Q: What does GGA-PBEsol give for GeSc2Se2Te2 (space group I-4m2, #119) (at a pressure of 2 GPa)?
A: The change in volume is -3.132 %.

Q: What does PET-OMAD-S (machine-learned potential) give for orthorhombic nickel monogermanide (under biaxial strain of -0.8% in the (001) plane)?
A: The energy relative to the unstrained cell is 1.030 meV/atom and the mean in-plane stress, positive in tension is -1.575 GPa.

Q: What does GGA-PBE give for Al3BN4 (space group P-43m, #215)?
A: The lattice constant a is 4.218 Å, the density is 3.269 g/cm³ and the mean distance to the nearest neighbour is 1.746 Å.

Q: What does GGA-PBEsol give for FeGeSi (space group Ima2, #46) (ferromagnetic (100) sheets with alternating magnetization)?
A: The net moment is 0.0 μB/atom.

Task: estimate the LDA result for Mg6PdSb (space group Amm2).
Answer: density of states within about 0.2 eV of the Fermi level 0.425 states/eV per atom

Task: estimate the r²SCAN result for MoFe2Al (space group I4/mmm, #139) (under biaxial strain of -3% in the (001) plane).
Answer: net moment 0.0 μB/atom

Task: estimate the r²SCAN result for tetragonal lead titanium oxide (space group P4mm, #99).
Answer: hole mass (harmonic mean over directions) 0.521 m_e

Q: What does GGA-PBEsol give for Gd2TiAlO6 (space group P4/mmm)?
A: The energy of formation is -3.3 eV/atom.